- low-density amorphous structure of InGaZnO4 at 4.75 grams per cubic centimetre, O atom (bonded to 1 In, 1 Ga and 2 Zn; 3.36 Å from the defect) at an O vacancy holding two H (charge +2; as one H on metal and a hydroxyl; the missing O was bonded to 1 Ga and 2 Zn; nearest metals Ga at 1.8 Å, Zn at 2.5 Å, Zn at 2.8 Å, In at 3.1 Å and Ga at 3.7 Å): r2SCAN (remark: not checked against measurements; a learned potential made the glass; without the cell's charged background, about 0.2 eV higher per unit of positive charge; with the core hole its sign may differ) initial-state O 1s core-level binding energy shift relative to the O average in the defect-free film 0.27 eV, O 1s binding energy shift in the initial-state approximation, relative to the same atom without the defect 0.07 eV